Simulation summary

Q: What does RPBE on rescaled r2SCAN geometries give for the W–W solute pair (both atoms on Cu lattice sites) in copper in No. 225 (108-site cell, d_pair = 3.64 Å, site-to-site distance 3.57 Å, 4 host neighbors in common) (remark: the same calculation in r2SCAN missed its lab check on indium's pairs in Cu and Ag; the interaction reaches far, so further shells and periodic images may matter)?
A: The binding energy (positive for attraction) is 0.143 eV.

Task: estimate the ωB97M-V/SMD//B3LYP-D4 result for the first intermediate of F⁻ attack on the Si-O bond of the SiO2 cluster model SiF3-OSi(OH)3 in aqueous solution (6 further explicit waters, etchant at 1 mol/L, associative path; at this point: adduct).
Answer: Wiberg index of the scissile Si–O bond to the leaving group 0.70, partial charge on the central Si from IAO population analysis 2.05 e and leaving O atom charge (IAO) -1.03 e